Calculated properties

PdSiSe<sub>3</sub> (C2/m) by r2SCAN+rVV10 → modulus of rigidity (G) 13 GPa, E 32 GPa
TcCd<sub>8</sub>Hg<sub>2</sub>MgS<sub>12</sub> (P1) by r2SCAN+rVV10 → modulus of rigidity (G) 15 GPa, E 40 GPa